rev-vdW-DF2 gives the dissociation of BHOC(CF3)(CHC(CF3)(O))* into hfac* and BH* on the Ir(100) surface (hfac: hexafluoroacetylacetonate) a boron-oxygen distance in the activated complex (bond being broken) of 1.93 Å, an absolute value of the transition-state imaginary frequency, frozen slab of 322 1/cm, a q_Bader(ads) at the TS of -0.66 e and a ΔE_ZPE‡ for the forward reaction of -0.06 eV.
r2SCAN+rVV10 gives the band of the bend of OH bonded to Si (mixed with the Si-O stretch of OH bonded to Si; motion of the slab's own bonds; one mode per cell) at the reacting site before the step O-H* + Ir(MeCp)(chd) → O-Ir(chd)* + MeCpH (chd = 1,3-cyclohexadiene) on hydroxylated (101) face of α-cristobalite SiO2 with 4.9 OH nm⁻² present as single silanols (A_cell = 1.6 nm²) (remark: such values missed their lab check in r2SCAN+rVV10) a harmonic frequency ω of 982 1/cm.
G0W0@ωB97X-D3(BJ)//ωB97X-D3(BJ) gives gaseous c-C3F6O (name: hexafluoropropylene oxide) (remark: not checked against measurements) a binding energy of occupied level 10, counted from the highest, with levels of like energy grouped of 20.3 eV, a binding energy of occupied level 11, counted from the highest, with levels of like energy grouped of 21.1 eV, a binding energy of occupied level 12, counted from the highest, with levels of like energy grouped of 21.6 eV, a binding energy of occupied level 13, counted from the highest, with levels of like energy grouped of 21.9 eV, a binding energy of occupied level 14, counted from the highest, with levels of like energy grouped of 23.3 eV and a binding energy of occupied level 15, counted from the highest, with levels of like energy grouped of 24.1 eV.
binary-encounter-Bethe (BEB) theory on G0W0 levels//ωB97X-D3(BJ) predicts that gaseous VOCl3 (name: trichlorooxovanadium) (remark: not checked against measurements) has a total ionization cross section at an incident electron energy of 100 eV of 14.0 Å², a total ionization cross section at an incident electron energy of 200 eV of 11.3 Å², a total ionization cross section at an incident electron energy of 500 eV of 6.72 Å² and a total ionization cross section at an incident electron energy of 1000 eV of 4.09 Å².
TASK on r2SCAN geometries predicts that AlAs (F-43m) with a substitutional sulfur concentration of 1.4×10²¹ cm⁻³ (6.25% of the arsenic sublattice) (neutral dopants on a regular lattice, r2SCAN cell of the dopant-free crystal, SOC off) (remark: not checked against measurements) has a ratio of doped to pristine band group velocity at the Fermi level, with supercell folding corrected for of 1.03, a spectral weight of the unfolded band at the Fermi surface of 96 %, a S contribution to the band at the Fermi level of 4.9 % and a pre-doping band weight on the replaced atom at E_F of 2.4 %.
hybrid DFT (HSE06) gives the V_O + 2H defect close to the β-Ga2O3(-201)/amorphous Al2O3 interface (3.1 Å from interface 1 on the amorphous Al2O3 side) (remark: one site in one model; a lower structure may be missing; its depth differs with its charge; not checked against measurements) a binding energy (positive if bound) relative to 2 separate atoms of interstitial H 5.3 Å into the amorphous Al2O3 (Fermi level at the CBM of β-Ga2O3) of 0.50 eV.
LAK on r2SCAN geometries predicts that an O atom (neighbours Zn at 1.95 Å (which has 2 O), Zn at 1.98 Å (4 O), In at 2.10 Å (4 O), In at 2.39 Å (6 O); 3.16 Å from the defect) at an O vacancy holding one H (charge 0; as H on metal; the missing O was bonded to 1 In and 2 Zn; nearest metals Zn at 1.8 Å, Zn at 1.9 Å, In at 2.7 Å, Zn at 3.2 Å and Zn at 3.7 Å) in amorphous In-Zn-O with In:Zn = 1:1 (remark: a learned potential made the glass; this form is never the stable one in HSE06) has a s-orbital spin population in the atom's PAW sphere of 0.005 electrons and a p spin population ρ_p inside the atom's PAW sphere of 0.053 electrons.
DFT (r2SCAN) predicts that a-In-Sn-Zn-O (In:Sn:Zn = 4:1:1) containing an H_i defect (Fermi energy at E_C, chemical potential set by ½H2) (remark: a learned potential made the glass; not checked against measurements) has a standard deviation of the formation energy over sites, charge state +1 of 0.25 eV and a width (standard deviation) of the distribution of formation energies over sites for charge -1 (hydride centers only at -1) of 0.35 eV.